DFT results

Q: What does RPBE ΔSCF on r2SCAN+rVV10 geometries give for a surface Pt atom (bonded to 9 Pt, and to Mo of the adsorbate; level with the adsorbate-free surface's top heavy atom; one of 2 alike) beside the adsorbed product of the step MoO2Cl* → MoO2* + Cl* (earlier: MoO2Cl2 dissociates at its bond to Cl) on bare Pt(111) (coverage 0.94 per nm²) (remark: its lab check passed, but had no case like this; the program warned about the relaxation's electronic state; the product may have lower forms)?
A: The Pt 4f7/2 binding energy (referenced to the Fermi level, calibrated to one measured line) is 70.67 eV and the Pt 4f7/2 CLS relative to the substrate component is -0.40 eV.

Task: estimate the RPBE ΔSCF on r2SCAN+rVV10 geometries result for a Pt atom (bonded to 4 C, and to 2 Si of the surface) of intact adsorbed Pt(MeCp)Me3 on bare C54-TiSi2(001) (coverage 0.64 per nm²) (remark: its lab check passed, but had no case like this; the thin slab distorts; the surface is metastable, as it has a lower form; partly dissociated, with a bond stretched by over 18%; its calibration, in a metal, may not carry over; at best metastable, as a reacted form is lower; less sure for a transition metal in a compound).
Answer: Pt 4f7/2 binding energy (referenced to the Fermi level, calibrated to one measured line) 72.97 eV